Calculated properties

Calculations on the etch step (*Si)3SiH + CF3(g) → (*Si)3Si• + CHF3(g) (CF3• taking H) on H-Si(111) surface with each top Si atom singly terminated (1.15 nm² cell) with HSE06-D3(BJ)//r2SCAN+rVV10 with a ωB97M-V cluster correction (remark: not checked against measurements) yield an E_ads = E(surface + reactant) − E(surface) − E(reactant) of -0.15 eV, a net energy change from isolated reactants to isolated products of -1.27 eV, a final-state energy relative to the separated reactants (products still adsorbed) of -1.40 eV and a desorption energy of the gas-phase product of 0.13 eV.

Calculations on the reaction O-H* + SiH3(NiPr2) → O-SiH2(NiPr2)* + H2 (first ligand exchange) on (101) face of α-cristobalite (SiO₂) bearing 4.9 single silanols (≡Si–OH) per square nanometre (1.63 nm² cell) with HSE06-D3(BJ)//r2SCAN+rVV10 with a CCSD(T) cluster correction (remark: not checked against measurements) yield an E(pre-reaction complex) − E(surface) − E(gas-phase reactant) of -0.88 eV, a net energy change from isolated reactants to isolated products of -1.57 eV, an energy change on going from infinitely separated reactants to surface-bound products, before any desorb of -1.65 eV and a desorption energy E_des of the gaseous product of 0.08 eV.